Calculated properties

| Compound | Symmetry | Case | Theory | Work function [eV] |
|---|---|---|---|---|
| CaTi2N3 | P-3m1 | (10-12) surface | r2SCAN | 2.37 |
| orthorhombic HoRh₄Si₂ | Pnma | (110) surface plane | r2SCAN | 4.01 |
| monoclinic Hf₂CoAs | P2₁/m | (101̄) surface plane | r2SCAN | 3.26 |
| orthorhombic ThTaB₄ | Cmmm | (110) surface plane | r2SCAN+rVV10 | 4.01 |
| orthorhombic ZrTa₂B₄ | Immm | (114) surface plane | r2SCAN | 3.81 |
| hexagonal BaAu₂ | P6/mmm | (112̄2) surface plane | r2SCAN | 2.75 |
| TiMoN2 | Pmmn | (001) surface | r2SCAN | 3.68 |
| tetragonal Y₅Al₃C₄ | P4/mbm | (110) surface plane | r2SCAN | 3.59 |
| triclinic Co₁₃Ir₂ | P1̄ | (212) surface plane | r2SCAN | 5.13 |
| Mg2Pt5Ge | Cmmm | (221) surface | r2SCAN | 4.77 |
| orthorhombic Mg₃Au₂Zn | Cmmm | (010) surface plane | r2SCAN | 3.89 |
| ThSi2 | I41/amd | (112) surface | PBEsol | 3.89 |